formula; system; method; remark; Bader charge of C (ground state) [e]; Bader charge of C (with the core hole, counting its charge) [e]; adsorbate's gain of Bader electrons with the core hole (which overstates the charge transfer)
beta-Si3N4 (0001) (clean surface); "C atom (in C2H6N; bonded to 3 H and N; 2.3 Å above the adsorbate-free surface's top heavy atom) of reacted Ti(NMe2)4 (split into C6H18N3Ti (on N and Si) and C2H6N (on Si)), coverage 0.67 per nm²"; r2SCAN on r2SCAN+rVV10 geometries; "the surface is metastable, as it has a lower form; other products may be lower"; 0.33; -0.77; 0.17
Ru(0001), with a quarter layer of O in hcp hollows (2×2); C atom (bonded to 3 H and O) of intact adsorbed Hf(MeCp)2Me(OMe), coverage 0.57 per nm²; r2SCAN on r2SCAN+rVV10 geometries; at best metastable, as a reacted form is lower; 0.50; -0.61; 0.42